1. Si2N2O (amorphous), reaction Si-O + HF → Si-F + H-O of one molecule with one Si-O bond, for one 1.63 Å Si–O bond selected for low transition-state energy, attacked Si coordinated by 3 O and 1 N, leaving O by 2 Si, Si–O–Si angle 122°: PBE0-D3(BJ) on r²SCAN+rVV10 geometries (remark: barely checked against measurements; a learned potential made the glass; probably about 0.2 eV too low, to judge by coupled cluster on molecules; the attacked bond doesn't fully break) E(TS) − E(free molecule) − E(empty glass) 0.42 eV, reaction barrier measured from the molecule's most stable state beside the bond 0.90 eV
2. amorphous SiO2 with 4.1 OH per nm², reaction O-H* + HfCp(NMe2)3 → O-Hf(C5H5)(NMe2)2* + HNMe2 (HfCp(NMe2)3 = (cyclopentadienyl)tris(dimethylamido)hafnium) at a full inhibitor layer of bis(dimethylamino)dimethylsilane (bound by SiMe2(NMe2)2 + H* → SiC4H12N* + C2H7N; 2.1 per nm²), 1.45 nm² cell: HSE06-D3(BJ)//r²SCAN+rVV10 (remark: not checked against measurements; an unconfirmed saddle; one patch of a glass that a learned potential made; the slab has a lower form) transition-state level, with the zero of energy at the separated reactants -0.24 eV, activation energy from the adsorbed state 0.61 eV, increase in TS energy caused by the inhibitor, relative to the uninhibited surface, each at its best site 1.42 eV
3. amorphous Al2O3 with 7.2 OH per nm², reaction O-H* + AlMe2(OiPr) → O-AlMe2* + iPrOH (AlMe2(OiPr) = isopropoxodimethylaluminium) at a full inhibitor layer of aniline (bound by aniline + OH* → C6H6N* + H2O; 4.5 per nm²), less one molecule per cell,, 1.11 nm² cell: rev-vdW-DF2//r²SCAN+rVV10 (remark: not checked against measurements; an unconfirmed saddle; one patch of a glass that a learned potential made; the slab has a lower form) transition-state level, with the zero of energy at the separated reactants 0.03 eV, activation energy from the adsorbed state 0.85 eV, increase in TS energy caused by the inhibitor, relative to the uninhibited surface, each at its best site 2.18 eV
4. Ru(0001) (clean surface), reaction Hf(NMe2)4 → C8H23HfN4* + H* (by C-H scission; Hf(NMe2)4 = tetrakis(dimethylamido)hafnium) at a full inhibitor layer of trichloro(propyl)silane (bound by Si(nPr)Cl3 → SiC3H7Cl* + 2 Cl*; 1.3 per nm²), less one molecule per cell,, in-plane cell area 1.57 nm²: r²SCAN+rVV10 (remark: not checked against measurements; the inhibitors move aside, over an unknown barrier) transition-state level, with the zero of energy at the separated reactants -3.56 eV, activation energy from the adsorbed state 0.49 eV, increase in TS energy caused by the inhibitor, relative to the uninhibited surface, each at its best site 0.01 eV, reaction energy from the separated reactants to the adsorbed products -4.51 eV
5. Cu(111) (clean surface), reaction [CH3S]* + Ru(EtCp)2 → EtCp* + [CH3S]Ru(EtCp) (Ru(EtCp)2 = bis(ethylcyclopentadienyl)ruthenium) at a full inhibitor layer of methanethiol (bound by MeSH → CH3S* + ½ H2; 6.1 per nm²), less one molecule per cell,, in-plane cell area 1.48 nm²: r²SCAN+rVV10 (remark: not checked against measurements; a lower path may exist; from a constrained structure, not a true saddle; the products lie above the transition state) transition-state level, with the zero of energy at the separated reactants 2.18 eV
6. a-Si3N4 slab terminated by NH2 (4.3 nm⁻²) and NH (4.3 nm⁻²), reaction [C2H3O2]* + Ru(dmbd)(CO)3 → [C2H3O2]Ru(dmbd)(CO)2* + CO (Ru(dmbd)(CO)3 = tricarbonyl(2,3-dimethylbutadiene)ruthenium) at a full inhibitor layer of acetic acid (bound by AcOH + NH2* → C2H3O2* + NH3; 4.3 per nm²), in-plane cell area 1.16 nm²: rev-vdW-DF2//r²SCAN+rVV10 (remark: not checked against measurements; from a constrained structure, not a true saddle; its edge-sharing tetrahedra may be unusually reactive; one patch of a glass that a learned potential made; the slab has a lower form; the true top may be higher) transition-state level, with the zero of energy at the separated reactants 1.44 eV, activation energy from the adsorbed state 2.05 eV
7. Mo(110) (clean surface), reaction MoO2Cl2 → MoO2Cl* + Cl* at a full inhibitor layer of methanethiol (bound by MeSH → CH3S* + ½ H2; 7.8 per nm²), less one molecule per cell,, in-plane cell area 1.54 nm²: rev-vdW-DF2//r²SCAN+rVV10 (remark: not checked against measurements) transition-state level, with the zero of energy at the separated reactants -0.29 eV, activation energy from the adsorbed state 1.84 eV
8. hydroxylated (-111) surface of monoclinic ZrO2, with 4.5 bridging OH groups per nm², reaction O-H* + Ru(tmm)(CO)3 → O-Ru(CO)3(tmm·H)* (Ru(tmm)(CO)3 = tricarbonyl(trimethylenemethane)ruthenium) at a full inhibitor layer of trimethoxy(propyl)silane (bound by Si(nPr)(OMe)3 + H* → SiC5H13O2* + CH4O; 2.3 per nm²), in-plane cell area 1.33 nm²: HSE06-D3(BJ)//r²SCAN+rVV10 (remark: not checked against measurements; from a constrained structure, not a true saddle) transition-state level, with the zero of energy at the separated reactants 3.22 eV, activation energy from the adsorbed state 3.81 eV, increase in TS energy caused by the inhibitor, relative to the uninhibited surface, each at its best site 3.04 eV